r2SCAN+U gives the (001) facet of Cr₂GeSb₄O₁₃ [P1̄, #2] an E_vac − E_VBM of 5.3 eV.

r2SCAN gives the (101̄) facet of Rb₂MgZn₂Si₂H₁₀ [P1̄, #2] an E_vac − E_VBM of 4.2 eV.

r2SCAN gives the (001) facet of WMoSeS₃ [Pnma, #62] an E_vac − E_VBM of 5.6 eV.

r2SCAN predicts that the (011̄) facet of Cs₆PtGa₄S₁₀ [P1̄, #2] has an E_vac − E_VBM of 3.5 eV.

r2SCAN gives the (510) facet of InGa₄Sb₅ [Cmc2₁, #36] an E_vac − E_VBM of 4.7 eV.

r2SCAN+rVV10 gives the (100) facet of CsRbGdLuO₄ [Pmma, #51] an E_vac − E_VBM of 1.6 eV.

r2SCAN predicts that the (101) facet of AgVWO₆ [P1̄, #2] has an E_vac − E_VBM of 7.0 eV.

r2SCAN+rVV10 predicts that the (0001) surface of Mg3ZnO4 [P63/mmc] has an E_vac − E_VBM of 5.2 eV.

r2SCAN gives the (102̄) facet of ZnGaAl₂SiN₅ [P2₁, #4] an E_vac − E_VBM of 5.5 eV.

r2SCAN+rVV10 gives the (0001) facet of MgAl₄O₂N₄H₂ [P3̄m1, #164] an E_vac − E_VBM of 1.4 eV.

r2SCAN+rVV10 gives the (0001) facet of PdGe₂Te₂I₂Br₂ [P3̄m1, #164] an E_vac − E_VBM of 4.4 eV.

r2SCAN gives the (100) facet of Lu₂MgO₄ [Fd3̄m, #227] an E_vac − E_VBM of 5.0 eV.